DFT results

ωB97X-D3(BJ) predicts that the reactant complex of the gas-phase ligand exchange Rh(acac)(cod) + AlCl3 → Rh(cod)Cl + Al(acac)Cl2 (singlet; acac: acetylacetonate, cod: 1,5-cyclooctadiene) has a r_Al–O (bond formed during the reaction) of 1.83 Å and an Al-O Mayer bond order (bond formed by the reaction) of 0.64.
HSE gives H interstitial in an Ru(0001)/amorphous HfO2/Ru(0001) stack (4.2 Å from the outermost electrode plane at interface 1, in a-HfO2, 10.5×10¹³ cm⁻²) (remark: one site in one model; run without spin; only its sign was checked against measurements) a shift in electron barrier height (positive if the EWF increases) of -0.35 eV.